compound; system; theory; remark; change in oxygen K-edge X-ray absorption onset energy from that of the same atom without the defect [eV]; centre-of-gravity shift of the O K-edge absorption spectrum with respect to the same atom in the defect-free cell [eV]
amorphous multicomponent oxide with In, Ga and Zn cations in a mole ratio of 3:2:1; "O atom (of a hydroxyl; neighbours In at 2.07 Å (which has 5 O), In at 2.14 Å (6 O); H at 0.976 Å; 0.98 Å from the defect) at interstitial H (charge +1; as a hydroxyl; nearest metals In at 2.6 Å, Ga at 2.6 Å, In at 2.8 Å, In at 3.1 Å and In at 3.1 Å)"; LAK with a full core hole on r²SCAN geometries; "such values missed their lab check; a learned potential made the glass; includes a lasting rearrangement of the glass"; 0.86; 0.98
amorphous multicomponent oxide with In, Ga and Zn cations in a mole ratio of 1:1:2; "O atom (neighbours Ga at 1.92 Å (which has 4 O), Ga at 1.99 Å (4 O), In at 2.10 Å (5 O), Zn at 2.32 Å (4 O); 3.8 Å from the defect) at an O vacancy (charge +2; the missing O was bonded to 2 Ga and 1 Zn; nearest metals Zn at 1.9 Å, Ga at 2.2 Å, Zn at 2.5 Å, Zn at 2.6 Å and Ga at 2.9 Å)"; LAK with a full core hole on r²SCAN geometries; "such values missed their lab check; a learned potential made the glass; includes a lasting rearrangement of the glass"; 0.44; -0.66
amorphous InGaZnO4 (cooled at 3 K/ps); "O atom (neighbours Ga at 1.92 Å (which has 5 O), Zn at 1.97 Å (3 O), In at 2.30 Å (5 O), In at 2.37 Å (6 O); 3.67 Å from the defect) at an O vacancy (charge +2; the missing O was bonded to 1 In, 1 Ga and 1 Zn; nearest metals Zn at 2.3 Å, Zn at 2.8 Å, Ga at 3.0 Å, Ga at 3.0 Å and In at 3.2 Å)"; r²SCAN with half a core hole; "such values missed their lab check; a learned potential made the glass"; 0.00; -0.14
amorphous multicomponent oxide with In, Ga and Zn cations in a mole ratio of 1:2:1; "O atom (of a hydroxyl; neighbours Ga at 1.93 Å (which has 5 O), Ga at 1.93 Å (4 O); H at 0.970 Å; 0.97 Å from the defect) at interstitial H (charge +1; as a hydroxyl; nearest metals Ga at 2.5 Å, Ga at 2.5 Å, Zn at 2.9 Å, In at 3.0 Å and In at 4.0 Å)"; r²SCAN with half a core hole; "such values missed their lab check; a learned potential made the glass; includes a lasting rearrangement of the glass"; 2.38; 1.35
amorphous In-Ga-O with In:Ga = 1:5; "O atom (neighbours Ga at 1.86 Å (which has 4 O), Ga at 1.91 Å (5 O), In at 2.14 Å (6 O); 3.73 Å from the defect) at an O vacancy (charge +2; the missing O was bonded to 1 In and 2 Ga; nearest metals Ga at 2.5 Å, In at 2.7 Å, In at 3.4 Å, Ga at 3.6 Å and Ga at 3.7 Å)"; r²SCAN with a full core hole; "such values missed their lab check; a learned potential made the glass; includes a lasting rearrangement of the glass"; -0.79; 0.00
amorphous Ga-Zn-O with Ga:Zn = 1:5; "O atom (of a hydroxyl; neighbours Zn at 2.01 Å (which has 4 O), Zn at 2.03 Å (4 O), Zn at 2.07 Å (4 O); H at 0.968 Å; 0.97 Å from the defect) at interstitial H (charge +1; as a hydroxyl; nearest metals Zn at 2.3 Å, Zn at 2.5 Å, Zn at 2.5 Å, Zn at 2.6 Å and Zn at 2.7 Å)"; LAK with a full core hole on r²SCAN geometries; "such values missed their lab check; a learned potential made the glass"; 1.39; 1.01
amorphous In-Zn-O with In:Zn = 1:1; "O atom (neighbours Zn at 1.99 Å (which has 4 O), In at 2.13 Å (5 O), In at 2.14 Å (5 O), In at 2.15 Å (5 O); 2.81 Å from the defect) at an O vacancy (charge +2; the missing O was bonded to 3 In and 1 Zn; nearest metals In at 2.0 Å, Zn at 2.2 Å, In at 2.4 Å, In at 2.5 Å and In at 3.5 Å)"; r²SCAN with a full core hole; "such values missed their lab check; a learned potential made the glass"; -0.14; -0.01
amorphous multicomponent oxide with In, Ga and Zn cations in a mole ratio of 2:3:1; "O atom (neighbours Ga at 1.84 Å (which has 4 O), Ga at 1.91 Å (5 O), In at 2.22 Å (5 O); 2.49 Å from the defect) at an O vacancy (charge 0; the missing O was bonded to 1 In and 2 Ga; nearest metals Ga at 1.5 Å, In at 1.9 Å, Ga at 2.4 Å, Ga at 3.3 Å and Ga at 3.7 Å)"; r²SCAN with half a core hole; "such values missed their lab check; a learned potential made the glass"; -0.29; -0.19
amorphous In-Zn-O with In:Zn = 5:1; "O atom (neighbours In at 2.11 Å (which has 5 O), In at 2.14 Å (5 O), In at 2.20 Å (5 O); 3.22 Å from the defect) at an O vacancy (charge +2; the missing O was bonded to 3 In; nearest metals In at 2.3 Å, In at 2.5 Å, In at 3.0 Å, In at 3.6 Å and In at 3.7 Å)"; r²SCAN with a full core hole; "such values missed their lab check; a learned potential made the glass; includes a lasting rearrangement of the glass"; -0.59; 0.31